Simulation summary

Ni3Cr2O8 [C2221] | r2SCAN+U shifted to the HSE06 gap | n_a(589 nm): 3.59 | n_b(589 nm): 3.35 | index of refraction along c at a wavelength of 589 nm: 2.84
Sr2H2Po [I4/mmm, #139] | r2SCAN shifted to the HSE06 gap + SOC | n_o(589 nm): 2.70 | index of refraction along c at a wavelength of 589 nm: 2.96
InAlI4 [P21/m] | r2SCAN+rVV10 shifted to the HSE06 gap | principal refractive index at 589 nm (axis inclined 31° to c): 2.21 | refractive index at 589 nm in a direction 25° from the a axis: 2.25 | n_b(589 nm): 2.28
NiPu2O8 [C2/m] | r2SCAN shifted to the HSE06 gap | refractive index n for 589 nm light polarised normal to (001): 2.14 | n_b(589 nm): 3.18 | n_a(589 nm): 3.27
Na2ZrGeS5 [Cmc21, #36] | r2SCAN shifted to the HSE06 gap | n_a(589 nm): 2.59 | n_b(589 nm): 2.52 | index of refraction along c at a wavelength of 589 nm: 2.45
trigonal Rb2GeF6 | r2SCAN shifted to the HSE06 gap | n_o(589 nm): 1.45 | index of refraction along c at a wavelength of 589 nm: 1.44; vs lab value: Rb2GeF6 (phase not stated): refractive index = 1.3961 (at 589 nm, middle principal value)
Cs3PuNb2O8 [P-3m1] | r2SCAN shifted to the HSE06 gap | n_o(589 nm): 1.80 | index of refraction along c at a wavelength of 589 nm: 1.82
Cs2Mg2BiP [P4mm, #99] | r2SCAN+rVV10 shifted to the HSE06 gap | n_o(589 nm): 3.12 | index of refraction along c at a wavelength of 589 nm: 3.05
Cs3HoEr2Te6 [C2/m, #12] | r2SCAN+rVV10 shifted to the HSE06 gap | refractive index n for 589 nm light polarised normal to (001): 2.61 | n_a(589 nm): 2.80 | n_b(589 nm): 2.80
Sr6BiAl(BO3)6 [R-3, #148] | r2SCAN shifted to the HSE06 gap | n_o(589 nm): 1.79 | index of refraction along c at a wavelength of 589 nm: 1.82
C11H10O2 [P-1, #2] | r2SCAN+rVV10 shifted to the HSE06 gap | n (λ = 589 nm, E at 4° to b): 1.57 | refractive index at 589 nm in a direction 26° from the a axis: 1.89 | principal refractive index at 589 nm (axis inclined 34° to c): 2.28
RbCeF5 [C2/c, #15] | r2SCAN shifted to the HSE06 gap | n (λ = 589 nm, E nearly ⊥ bc): 1.60 | principal refractive index at 589 nm (axis inclined 7° to c): 1.63 | n_b(589 nm): 1.67
CsRbHCl [R3m, #160] | r2SCAN+rVV10 shifted to the HSE06 gap | n_o(589 nm): 1.63 | index of refraction along c at a wavelength of 589 nm: 1.64
Li3FeO4 [P2/c, #13] | r2SCAN+U shifted to the HSE06 gap | refractive index at 589 nm in a direction 3° from the a axis: 2.66 | n_b(589 nm): 2.85 | refractive index (589 nm, nearly ⊥ ab plane): 3.02
Na6PdF12 [P-1] | r2SCAN shifted to the HSE06 gap | principal refractive index at 589 nm (axis inclined 40° to c): 1.52 | refractive index at 589 nm in a direction 43° from the a axis: 1.68 | n (λ = 589 nm, E at 36° to b): 3.30
Cs3Mo2O6F3 [P63/mmc] | r2SCAN shifted to the HSE06 gap | n_o(589 nm): 1.87 | index of refraction along c at a wavelength of 589 nm: 1.65